Q: What does r2SCAN give for Fe3Ga5O12 in P-6m2?
A: The volumetric mass density is 5.68 g cm⁻³, the decomposition energy (negative if stable) is 106 meV atom⁻¹ and the E_coh is 4.95 eV/atom.

Task: estimate the r2SCAN result for LaF in P4/nmm.
Answer: net magnetization 0.00 μB per atom

Task: estimate the r²SCAN+rVV10 result for SnAlN in #156.
Answer: volumetric mass density 5.63 g cm⁻³, E_coh 5.01 eV/atom and density of states at the Fermi level 0.176 per eV per atom

Task: estimate the r²SCAN+rVV10 result for MoMg2Se3 in #2.
Answer: volumetric mass density 5.05 g cm⁻³ and E_coh 4.06 eV/atom

Task: estimate the r2SCAN result for Al4Si4C7 in #166.
Answer: formation enthalpy -0.19 eV/atom

Q: What does r2SCAN give for Cs3SiTe3(11-1) surface in #12?
A: The surface energy σ is 0.24 J m⁻².

Task: estimate the r2SCAN result for Cu3YO3 in #167.
Answer: formation enthalpy -1.60 eV/atom

Q: What does r2SCAN give for TiCeO4 in #15?
A: The net magnetization is 0.00 μB per atom.

Q: What does r²SCAN+U give for CrMgCuLiO4 in #8?
A: The volumetric mass density is 4.84 g cm⁻³ and the decomposition energy (negative if stable) is 59 meV atom⁻¹.

Q: What does r2SCAN give for the (101) surface of chalcopyrite ZnSiP2 in I-42d?
A: The surface energy σ is 1.08 J m⁻².

Q: What does GW (G₀W₀@r²SCAN) give for V3ZnLi6O3H6F23 in #146?
A: The calculated band gap is 8.36 eV.

Task: estimate the r2SCAN result for Ba2AsO4F in #12.
Answer: formation enthalpy -2.81 eV/atom

Task: estimate the HSE06 result for Ba3SrTi2Re2O12 in Pn-3m.
Answer: calculated band gap 0.79 eV

Task: estimate the r²SCAN+rVV10 result for Cu3AgPO2 in P1.
Answer: volumetric mass density 6.69 g cm⁻³, decomposition energy (negative if stable) 94 meV atom⁻¹, E_coh 4.33 eV/atom and density of states at the Fermi level 0.17 per eV per atom

Task: estimate the r2SCAN result for PtZnBaTe3 in #129.
Answer: volumetric mass density 6.88 g cm⁻³, decomposition energy (negative if stable) 200 meV atom⁻¹, E_coh 3.51 eV/atom and density of states at the Fermi level 0.22 per eV per atom

Q: What does HSE06 give for VSr3O5 in #130?
A: The atomic volume is 16.0 Å^3/atom.

Q: What does r²SCAN+U give for Ti2AsF in #166?
A: The site magnetic moment (max.) is 1.03 Bohr magnetons, the saturation magnetic polarisation J_s is 0.00 T and the energy by which FM order is favored over the best competing order is -280.8 meV per magnetic atom.

Task: estimate the r²SCAN+U result for FeSbO3 in #36.
Answer: atomic volume 13.7 Å^3/atom

Task: estimate the r²SCAN+U result for VAl2O4 in #12.
Answer: formation enthalpy -3.00 eV/atom

Task: estimate the r2SCAN result for Sr3AgOsO6 in R-3c.
Answer: net magnetization 0.00 μB per atom

Task: estimate the r2SCAN result for Fe6CSb2 in #164.
Answer: atomic volume 13.1 Å^3/atom

Task: estimate the r²SCAN+DMFT at 600 K with a fixed double counting, paramagnetic result for Co2NiS6 in #61 (double counting: fixed, bands: r2scan, kelvin: 600).
Answer: charge gap of the paramagnetic DMFT solution 0.0 eV, largest screened local moment along one axis from paramagnetic DMFT 0.68 Bohr magnetons and largest instantaneous local magnetic moment along one axis from DMFT 1.45 Bohr magnetons

Task: estimate the G0W0 with spin-orbit coupling result for Ga4Se3S in #156.
Answer: calculated band gap 2.29 eV

Q: What does r²SCAN+U give for VRuAlO5 in #14?
A: The formation enthalpy is -2.32 eV/atom.

Q: What does r²SCAN+rVV10 give for RuPSe in #14?
A: The calculated band gap is 0.35 eV.

Task: estimate the r2SCAN result for LiRuO3 in R-3.
Answer: formation enthalpy -1.45 eV/atom

Q: What does r2SCAN give for Ga4CrGe in #87?
A: The formation enthalpy is 0.08 eV/atom.

Task: estimate the r2SCAN result for Y2Ge3N4 in P2221.
Answer: atomic volume 14.9 Å^3/atom

Q: What does r²SCAN+rVV10 give for ZnGeSb2(010) surface in #14?
A: The surface energy σ is 0.41 J m⁻².

Task: estimate the r2SCAN result for Cu3O4 in #88.
Answer: G-modulus 52 GPa and Young's modulus of elasticity 139 GPa

Q: What does r²SCAN+rVV10 give for the (100) surface of Na2HgGe in Cmcm?
A: The work function is 2.68 eV.

Q: What does r²SCAN+U give for YCoB2O6 in #15?
A: The volumetric mass density is 4.63 g cm⁻³ and the decomposition energy (negative if stable) is 66 meV atom⁻¹.